{"formula": "tetragonal Ni₂B (110)/orthorhombic MoO₃ (100) stack", "xc": "r²SCAN+rVV10", "remark": "this method failed a lab check: work of separation", "work of separation [J/m²]": 1.73}
{"formula": "Li/Ge (100) interface", "xc": "r²SCAN", "interface energy [J/m²]": -1.17}
{"formula": "cubic Nb₃Au (111)/hexagonal Tb (0001) stack", "xc": "r²SCAN+rVV10", "work of separation [J/m²]": 3.33, "shortest distance across [Å]": 2.81, "contact potential [eV]": 0.769}
{"formula": "TiO₂ (110) (P4₂/mnm) with a hexagonal Al₅C₃N (0001) overlayer", "xc": "r²SCAN+rVV10 with HSE06 band edges", "valence offset (film less substrate) [eV]": 2.48, "conduction offset (film less substrate) [eV]": 1.40}
{"formula": "Nb₇B₆C₃", "sg": "Cmmm, orthorhombic", "xc": "r²SCAN", "bulk modulus [GPa]": 296}
{"formula": "cubic PaAs (100)/monoclinic CuAl (001) stack", "xc": "r²SCAN+rVV10", "work of separation [J/m²]": 2.01, "shortest distance across [Å]": 2.53, "contact potential [eV]": -1.16}
{"formula": "tetragonal Zr₃GeO₈ (001) with a cubic Ar (100) overlayer", "xc": "r²SCAN+rVV10 with HSE06 band edges", "valence offset (film less substrate) [eV]": -2.63, "conduction offset (film less substrate) [eV]": 2.06}
{"formula": "1L-GaSe/Rh (100)", "xc": "r²SCAN+rVV10 with HSE06 band edges", "remark": "this method failed a lab check: a barrier's change between two contacts, against spectra", "electron barrier [eV]": 1.08, "hole barrier [eV]": 1.91}
{"formula": "Y₂Ga₇(11-2) surface", "sg": "C2/m, monoclinic", "xc": "r²SCAN", "work function [eV]": 3.85}
{"formula": "cubic BaSnO₃ (100) with an orthorhombic SrZrO₃ (010) overlayer", "xc": "r²SCAN+rVV10 with HSE06 band edges", "valence offset (film less substrate) [eV]": 0.0641, "conduction offset (film less substrate) [eV]": 2.78}
{"formula": "monoclinic Ga₂O₃ (100) with a tetragonal Ba₂SnO₄ (001) overlayer", "xc": "r²SCAN+rVV10 with HSE06 band edges", "valence offset (film less substrate) [eV]": 0.921, "conduction offset (film less substrate) [eV]": 1.18}
{"formula": "cubic Au (111)/trigonal MgCl₂ (0001) stack", "xc": "r²SCAN+rVV10 with HSE06 band edges", "remark": "this method failed a lab check: a barrier's change between two metals on one substrate", "electron barrier [eV]": 2.62, "hole barrier [eV]": 4.39}
{"formula": "cubic Mo₃Ga (110)/trigonal GeO₂ (10-11) stack", "xc": "r²SCAN+rVV10 with HSE06 band edges", "remark": "this method failed a lab check: a barrier's change between two metals on one substrate", "electron barrier [eV]": 0.648, "hole barrier [eV]": 4.78}
{"formula": "TaN (10-10) (P-6m2)/tetragonal Mo₂N (001) stack", "xc": "r²SCAN+rVV10", "work of separation [J/m²]": 4.45, "shortest distance across [Å]": 2.04, "contact potential [eV]": 1.67}
{"formula": "cubic Dy₂O₃ (110)/cubic GaP (110) stack", "xc": "r²SCAN+rVV10", "work of separation [J/m²]": 1.61, "shortest distance across [Å]": 1.90, "interface dipole [eV]": -2.63}
{"formula": "cubic Co₂FeAl (110)/cubic Fe (110) stack", "xc": "r²SCAN+rVV10", "work of separation [J/m²]": 5.66, "shortest distance across [Å]": 2.41, "contact potential [eV]": -0.187}